DFT results

rhombohedral Bi2Sb2Se3Te3 in R3m, rhombohedral, R3m order with 20% unlike pairs | r²SCAN+D3(BJ) | energy relative to the R-3m order with 0% unlike pairs: 6.901 meV/atom